* Sr2InSn (P2_1/m, No. 11), lanthanum replacing strontium (next to 4 In and 3 Sn), 1 out of 16: SOGGA average DOS within approximately ±0.4 eV of the Fermi level 0.577 states/eV per atom
* (110) VW3Cr4 surface (P4/mmm, No. 123), 8.4 Å thick: hybrid DFT (HSE06) calculated E_gap 0.00 eV
* ZrRuSb (F-43m), (110) surface, 19.9 Å film: HISS workfunction 3.92 eV
* HfTe (P4/nmm), sheet, 3 layers: HSE06+D3(BJ) average DOS within approximately ±0.2 eV of the Fermi level 0.558 states/eV per atom
* HfZr4TiSi4 (P4/m, No. 83), neutral titanium-on-zirconium antisite defect, 30-atom host supercell, chemical potentials taken from the elemental phases: SCAN+rVV10 (remark: doubtful: it includes the strain energy of another functional's geometry) E_f 0.59 eV
* Ba2TaRuO6 (Fm-3m), In substituting for Ta, 1 in 4: DFT (PBEsol) substitution energy E_sub 5.82 eV
* (11-20) CaPuO4 surface (R-3m, No. 166), 3.8 Å thick: DFT (r2SCAN) calculated E_gap 0.65 eV
* (110) cubic CeO2 surface, 9.5 Å thick: DFT (r2SCAN) conduction band minimum below the vacuum level 3.25 eV; vs lab value: CeO2 (Fm-3m): electron affinity = 4 eV (from conduction band minimum versus vacuum)
* Zr6V5BiC2 (R3m, No. 160), middle pair: r2SCAN+rVV10+SOC (remark: doubtful: it includes the strain energy of another functional's geometry) defect pairing energy (negative when pairing is favourable) 0.114 eV
* Mg6W3O14N (Cm, No. 8), short dopant–dopant distance: hybrid DFT (HSE06) calculated largest spacing between adjacent energy levels near the Fermi level 1.884 eV, calculated highest occupied to lowest unoccupied eigenvalue gap 1.884 eV
* Hf2CSn (R3m), (11-20) surface, 8.2 Å film: DFT (PBEsol) γ_surf 2.26 J m⁻²
* FeF3 (I41/amd): r2SCAN+rVV10 maximum site-projected spin moment 4.151 Bohr magnetons; vs lab value: FeF3 (pyrochlore, Fd-3m): ordered moment = 3.32 μB (for Fe, neutron diffraction)